Computed values

With r2SCAN+rVV10, we obtain for Si2Cl6 adsorbed on bare Mo(110) (coverage 0.89 per nm², intact) (remark: at best metastable, as a reacted form is lower in r2SCAN+rVV10) a shortest bond from adsorbate Cl to surface Mo of 2.71 Å, a largest change in Si-Cl bond length on adsorption of 0.043 Å and a largest change in Si-Si bond length on adsorption of 0.005 Å.